Calculated properties

tetrarooseveltite (bismuth arsenate), -2% (001) biaxial strain
functional: AM05
hole conductivity effective mass (directional harmonic mean): 0.930 mₑ

CaCNi3 [Pm-3m, cubic]
functional: MACE-MPA-0 (machine-learned potential)
lowest zone-center optical phonon frequency (negative if imaginary): -82.67 1/cm

W2SeTe3 [P-3m1], P-3m1 order with 5% unlike pairs
functional: r2SCAN+rVV10
relative energy taking the P3m1 atomic ordering with 20% unlike-species pairs as zero: 1.437 meV atom⁻¹

CuAu-I ordered GaInAs2 [P-4m2, tetragonal], +1.5% biaxial strain in (001), no Poisson relaxation
functional: PET-MAD-S 1.6 (machine-learned potential)
lowest zone-center optical phonon frequency (negative if imaginary): 69.25 1/cm

CrTeO6 [P4mm, tetragonal]
functional: rev-vdW-DF2
remark: doubtful
D(E) averaged from about 0.2 eV below to about 0.2 eV above EF: 0.140 states/eV per atom

MoSSe [P63mc]
functional: HSE06+D3(BJ)
theoretical direct band gap: 2.096 eV

γ-silicon nitride, +1.6% (110) biaxial strain
functional: r2SCAN
ρ: 3.924 g/cc
mean nearest-neighbor separation: 1.818 Å
d_min(Si–first shell): 1.781 Å
longest Si bond length in the first coordination shell: 1.905 Å
relative change in the (110) interplanar spacing: -0.436 %
expt.: unstrained Si3N4 (γ, spinel, Fd-3m): density 4.03 g/cm³

Zn3S2Se [P3m1], +3.6% biaxial strain in the (0001) plane
functional: HSE06@PBE
theoretical energy band gap: 2.5 eV